As measured, AgI (phase not stated) has an electron mass of 0.53 m_e (weighted average over directions).
Task: estimate the r²SCAN+rVV10 result for NaCl-type AgI.
Answer: electron effective mass for density of states calculations 0.60 m_e, effective electron mass mn* in the direction of lowest mass 0.28 m_e, maximum directional electron effective mass 0.28 m_e, splitting between the lowest and next conduction bands at the conduction band minimum 4.73 eV, hole DOS mass 4.68 m_e and smallest principal effective mass of holes 0.50 m_e

Q: What does r²SCAN give for LaY2Si2 (space group I4/mmm)?
A: The magnetic moment per atom is 0.00 μB/atom.

Task: estimate the r²SCAN+rVV10 result for NaCaIBr2 (space group P-1).
Answer: heavier-carrier mean m* 2.05 m_e and ⟨m*⟩(heavier carrier)/⟨m*⟩(lighter carrier) 5.33

Task: estimate the DD-r²SCANH with spin-orbit coupling result for orthorhombic BaZnTe2O7 (space group Ama2).
Answer: theoretical bandgap energy 4.67 eV

Q: What does r²SCAN give for monoclinic Ru2TaGe (space group C2/m)?
A: The magnetic moment per atom is 0.00 μB/atom.

Task: estimate the r²SCAN result for cubic K2RhInH6 (space group Fm-3m).
Answer: magnetic moment per atom 0.00 μB/atom

Q: What does phonons alone in PBEsol, at 300 K give for orthorhombic RuSb (space group Pnma)?
A: The electron mean free path at 300 K is 2.3 nm.

Task: estimate the anisotropic Eliashberg theory in PBEsol result for LuRu (space group Pm-3m).
Answer: Tc (aniso. Eliashberg) 0.4 K

Task: estimate the r²SCAN result for cubic RbAlO2 (space group Fd-3m).
Answer: crystal density 3.71 g/cm³, energy above the convex hull of competing phases 21 meV per atom and cohesive energy Ec 5.27 eV per atom

Q: What does r²SCAN give for hexagonal Ta3WS8 (space group P6_3/mmc)?
A: The cell volume per atom is 20.0 A^3/atom.

Task: estimate the the Bethe-Salpeter equation (on r²SCAN's bands) result for KNa4Cl5 (space group R-3m).
Answer: lowest singlet exciton binding energy from the Bethe–Salpeter equation 0.978 eV, splitting between the lowest singlet and the lowest bright exciton 0.000 meV, energy of the first non-dark singlet exciton relative to the lowest singlet 0.000 meV, total oscillator strength per unit volume of the lowest-energy bright exciton 3.81 per nm³, f_osc (first bright exciton, optimal polarization) 11.4 per nm³ and singlet–triplet energy gap ΔEST 137.0 meV

Q: What does r²SCAN+rVV10 give for Zr(CN2)2 (space group C2/m)?
A: The min ω_opt(Γ) is 153 cm⁻¹ and the maximum zone-center phonon frequency with LO-TO splitting is 2270 cm⁻¹.